When a sheet of ZrTiTeSe3 is calculated with DFT (LDA), the vacuum work function is 5.4 eV.